Computed values

GeSb2Se4, two-dimensional structure, bilayer, 180° twist, Se on top of Sb
functional: rev-vdW-DF2
remark: doubtful
binding energy of the two layers: 0.340 J/m²

AlInP2 (P-4m2)
functional: GFN1-xTB (tight binding)
volume: 23.8 Å³ per atom

CaSrN (P2/c), 2/2 superlattice
functional: DFT-PBEsol
volume: 26.0 Å³ per atom

Sc2CdSe4, two-dimensional structure, bilayer, 180° twist, Se on top of Sc
functional: DFT-PBE
calculated band gap: 1.08 eV

In2Li4SbAs (P4/mmm), 1/1 superlattice
functional: MS2
remark: doubtful: it includes the strain energy of another functional's geometry
formation energy: -0.34 eV per atom

AsSbSe2Te, two-dimensional structure, parallel bilayer, Se-on-Se stacking
functional: vdW-DF-cx
remark: doubtful
ionization energy: 5.42 eV

ScInGa2O6 (R3), 2 + 2 superlattice
functional: DFT-PBEsol
electron effective mass: 0.29 electron masses

GaAlAs2 (P3m1), 3/3 superlattice
functional: MACE-MPA-0+D3(BJ) (machine-learned potential)
volume: 22.9 Å³ per atom

Sb2SeTe2, two-dimensional structure
functional: MS2
remark: doubtful
electron affinity: 4.59 eV

Mg3Zn3SSe5 (Cm), 1 + 1 superlattice
functional: PET-MAD-S 1.6 (machine-learned potential)
bulk modulus: 54 GPa

In2Ga2P2SbAs (P3m1), 1 + 1 superlattice
functional: PET-MAD-S 1.6 (machine-learned potential)
elastic constant C44: 24.67 GPa
highest zone-centre vibration of the computed cell: 342.8 cm⁻¹
Poisson's ratio (Hill average): 0.284
Vickers hardness (empirical estimate): 4.444 GPa
longitudinal speed of sound in a polycrystal: 4.387 km/s
transverse speed of sound in a polycrystal: 2.408 km/s

InAlN2 (Pmn21)
functional: PBE+D3(BJ)
calculated band gap: 0.97 eV
experimental value: Al0.5In0.5N (alloy, wurtzite, P63mc): optical gap = 2.56 eV (film, sputtered on sapphire, degenerate n-type 10^20-10^21 cm-3, Burstein-Moss shifted)